Simulation summary

- HfRuAl2 (F-43m): PBEsol heat of formation -0.47 eV/atom
- CsRbLi2Te2 (P4mm): r²SCAN heat of formation -1.26 eV/atom